Q: What does r²SCAN with HSE06 band edges give for Hf(C) in 3C-silicon carbide [F-43m] (optimal growth conditions for doping, Hf at -1.65 eV and C at -0.52 eV on a chemical-potential scale where the pure elements are 0) (remark: not converged with the cell's size; not checked against measurements)?
A: The formation energy with Fermi level at valence band top (charge +2) is 7.06 eV, the formation energy with Fermi level at valence band top (charge +1) is 8.71 eV, the formation energy with Fermi level at valence band top (charge 0) is 10.53 eV and the formation energy with Fermi level in mid gap is 9.28 eV.